At the r2SCAN meta-GGA level, calcium oxide [No. 194] shows a bulk modulus B of 94 GPa. In experiments on CaO (rock salt, Fm-3m), the bulk modulus is 112.5 GPa (298 K, adiabatic, from single-crystal elastic constants, ultrasonic pulse).